First-principles data

Calculations on monoclinic Cd2Zn3S5 in Cm with M06-SX yield a theoretical band gap of 2.71 eV.
With DFT (LDA), we obtain for monoclinic Zr2TiSe6 in C2/m a theoretical band gap of 0.00 eV.